First-principles data

| Compound | Symmetry | Case | Theory | Mean atomic volume [Å^3/atom] |
|---|---|---|---|---|
| Mg4NiPtS8 | C2/m | -1.6% uniaxial strain along [100] | r²SCAN | 19 |